Simulation summary

Task: estimate the r2SCAN+U result for a (0 1 0) slab of BaFe3(PO4)3 in Imma (terminated by a half layer of O, with a half layer of BaPO2, a half layer of O and FeO2 beneath, from the bulk band edges).
Answer: E_vac − E_VBM 5.84 eV

Task: estimate the r2SCAN result for a (1 0 1) slab of Nb4CoSi in P4/mcc (terminated by 2 Nb, with CoSi beneath).
Answer: surface formation energy 2.59 J/m^2

Task: estimate the r2SCAN+rVV10 result for a dilute Au solute in NiBi3 in Pnma (remark: it replaces Bi; with a chemical potential of 0.0 eV for the replaced atom).
Answer: solution energy referenced to the solute's elemental chemical potential 0.23 eV

Task: estimate the r2SCAN+rVV10 result for the (10-1) surface of SnC2O4 in C2/c (ending in O over O and C, from the bulk band edges).
Answer: E_vac − E_VBM 7.09 eV

Task: estimate the r2SCAN with HSE06 band edges result for S on O's site in Ta2O5 in Cm (site 2a at 0.59 0 0.37, in the growth that favours it most) (remark: further charges may be stable).
Answer: formation energy with the Fermi level at midgap 0.14 eV

Task: estimate the r2SCAN result for a (1 0 0) slab of ErFe4Al8 in I4/mmm (Al-terminated, with Al and 4 Fe beneath and, on the other side, ErAl4-terminated, with Al beneath).
Answer: mean specific surface energy 1.67 J/m^2 and mean tensile surface stress averaged over in-plane directions 1.3 N/m

Q: What does r2SCAN give for a (1 0 0) slab of NbSiSb in P4/nmm (terminated by a half layer of NbSiSb, with NbSiSb beneath)?
A: The work function is 4.47 eV.

Task: estimate the HSE06 result for Al-site C paired with Al-site Hf in alpha-alumina (remark: C_Al–Hf_Al(-4) can rearrange into a lower defect; C_Al–Hf_Al(-4) has rearranged away from the named sites; the host may rearrange around C_Al–Hf_Al(-4); C_Al–Hf_Al(-4) may not be converged; the host may rearrange around C_Al(-3); some electrons of Hf_Al(-2) may be the host's own).
Answer: binding energy of the complex for E_F at the CBM (positive = bound) 3.93 eV

Task: estimate the HSE06 result for Cd-site In in Cu4CdZnSn2S8 in P-42m.
Answer: trap level E_t − E_v (+/0) 1.12 eV and donor ionization energy (+/0) 0.01 eV

Q: What does r2SCAN with HSE06 band edges give for a Si interstitial in cadmium silicon phosphide in I-42d (in the growth environment that most promotes this defect) (remark: further charges may be stable)?
A: The formation energy with the Fermi level at midgap is 3.90 eV.

Task: estimate the r2SCAN result for a neutral Cu vacancy in stannite copper zinc germanium selenide (μ_Cu at the Cu-rich limit).
Answer: ΔE_f 0.11 eV

Q: What does r2SCAN give for a (0001) slab of CrNb4S8 in P63/mmc (terminated by a half layer of Cr, with 4 S beneath)?
A: The work function is 4.53 eV.

Task: estimate the r2SCAN+rVV10 with HSE06 band edges result for S-site Br in boron disulfide in P21/c (4e (0.24, 0.03, 0.27)).
Answer: no. of unpaired e⁻ (charge +1) 0.00, no. of unpaired e⁻ (charge 0) 1 and no. of unpaired e⁻ (charge -1) 0.00

Task: estimate the r2SCAN with HSE06 band edges result for F on S's site in Mg2SeS in P3m1.
Answer: no. of unpaired e⁻ (charge +1) 0.00, no. of unpaired e⁻ (charge 0) 1 and no. of unpaired e⁻ (charge -1) 0.00

Q: What does PBE0 give for Hf-site Y in hafnon (hafnium silicate)?
A: The acceptor ionization energy (0/-) is 0.68 eV.

Q: What does r2SCAN+rVV10 with HSE06 band edges give for a Se vacancy in AgCu2NbSe4 in P-42m (in the growth environment that most promotes this defect)?
A: The formation energy with the Fermi level at midgap is 3.19 eV.